Calculated properties

compound & space group & system & method & remark & result \\
\hline
AuHf$_{4}$GeN$_{2}$ & P$\bar{6}$m2 & As$_{Au}$ center, substitution level 1/4 & DFT (LDA) & doubtful: it includes the strain energy of another functional's geometry & energy of substitution -0.3 eV \\
InGa4Al3N8 & Cm & neutral Al-on-Ga antisite (site 4 of 4), 32-atom cell & DFT-HSE06 & - & average outward movement of the atoms coordinating the defect site -0.046 angstrom; largest displacement magnitude among host-lattice atoms 0.051 angstrom \\
ZrTa5Nb4 & P4/mmm & (101) surface, 9.7 Å film & DFT-PBEsol & - & density of states N(E) averaged over approximately E$_{F}$ ± 0.2 eV 1.102 states/eV per atom \\
CdTiTeO6 & P312 & neutral O interstitial, 27-atom cell & HISS & - & theoretical largest energy gap near the Fermi level 4.393 eV; theoretical HOMO-LUMO gap 4.393 eV \\
TiZr$_{2}$Si$_{2}$ & P4/mbm & (100) surface, film 10.2 angstroms in thickness & DFT-r2SCAN & - & density of states N(E) averaged over approximately E$_{F}$ ± 0.2 eV 0.997 states/eV per atom \\
osbornite (titanium nitride) & - & Sc$_{Ti}$ center, doped with 12.5% scandium & DFT-PBEsol & - & density of states N(E) averaged over approximately E$_{F}$ ± 0.4 eV 0.397 states/eV per atom \\
RuTi$_{2}$ & I4/mmm & (100) surface, film 6.1 angstroms in thickness & DFT-PBEsol & - & theoretical E$_{gap}$ 0.0 eV \\
Al$_{6}$N$_{5}$P & P31m & V$_{N}^{×}$ center (site 2 of 2), 36-atom host supercell & TASK & - & net spin magnetisation per cell 0.997 μ_B; maximum spin magnetic moment on a single atom 0.127 μ_B \\
Zr$_{3}$Co$_{2}$Si$_{4}$ & C2/m & Hf$_{Zr}$ center (13-fold site), substitution level 1/9 & PET-OMAD-S (machine-learned potential) & - & energy of substitution 0.1 eV \\
GaAl$_{2}$Zn$_{3}$Ir$_{6}$ & Cmmm & - & OFR2 & - & E$_{f}$ -0.5 eV atom⁻¹ \\
Sn$_{3}$Pd$_{2}$ & P6$_{3}$/mmc & (0001) surface, film 6.5 angstroms in thickness & DFT (LDA) & - & theoretical E$_{gap}$ 0.0 eV \\
Zr4I4BrCl3 & P1 & - & r2SCAN+D3(BJ) & - & E$_{f}$ -1.6 eV atom⁻¹ \\
ordered In$_{2}$S$_{1.5}$Se$_{1.5}$ & Pm & - & PBEsol+D3 & doubtful: it includes the strain energy of another functional's geometry & E$_{f}$ -0.6 eV atom⁻¹ \\
In$_{2}$MnZr$_{6}$ & P$\bar{6}$2m & Mn$_{In}^{×}$ center, 27-atom host supercell & DFT-r2SCAN & - & density of states N(E) averaged over approximately E$_{F}$ ± 0.4 eV 1.126 states/eV per atom \\
Sc$_{7}$ZrSi & Fmm2 & - & DFT-r2SCAN & - & density of states N(E) averaged over approximately E$_{F}$ ± 0.4 eV 1.387 states/eV per atom; mixing enthalpy with respect to I4/mmm Sc$_{8}$Si and I4/mmm Zr$_{8}$Si -1.068 meV/atom \\
Nb4Mo3Rh & Pmmm & Hf substituting for Nb (next to 4 Mo and 4 Rh), 1 in 16 & DFT-r2SCAN & - & energy of substitution -0.5 eV \\
ZrS$_{2}$I$_{2}$ & P$\bar{1}$ & - & rVV10 & without LO-TO splitting & ω$_{max}$(Γ) 509 cm^-1 \\
AlGaNSb & Cc & (010) surface, film 7.5 angstroms in thickness & r2SCAN+SOC & doubtful: it includes the strain energy of another functional's geometry & specific surface energy 0.6 J/m2 \\
AlMg$_{2}$NaSe$_{3}$S & Cm & - & MACE-MPA-0 (machine-learned potential) & - & transverse sound velocity v$_{t}$ of the polycrystalline aggregate 2.068 km/s; Debye temperature Θ$_{D}$ from the average sound velocity 233.6 K \\
Sr2Ni4GeSi & P-3m1 & neutral Ni vacancy (next to 3 Ni and 3 Si), 32-atom cell & DFT-r2SCAN & - & density of states N(E) averaged over approximately E$_{F}$ ± 0.4 eV 0.565 states/eV per atom \\
Hf2TeSe5 & Pm & - & r2SCAN+D3(BJ) & - & E$_{f}$ -1.1 eV atom⁻¹ \\
Cd3ZnSTe3 & R3m & - & DFT-PBEsol & - & mean atomic volume 30 Å³/atom \\
Mn4GaAl5 & C2/m & (100) surface, 11.8 Å film & TASK & - & density of states N(E) averaged over approximately E$_{F}$ ± 0.2 eV 0.496 states/eV per atom; spin polarization near E$_{F}$ -47.85 %; maximum spin magnetic moment on a single atom 4.192 μ_B \\
Co$_{9}$Zr$_{2}$Hf & R$\bar{3}$m & - & DFT-r2SCAN & - & a-axis lattice constant 4.725 angstrom; cell parameter along the c axis 23.50 angstrom; density 9.772 g/cm^3; average nearest-neighbor distance ⟨d$_{NN}$⟩ 2.445 angstrom; mean Co–neighbor distance (6 nearest neighbors) 2.363 angstrom \\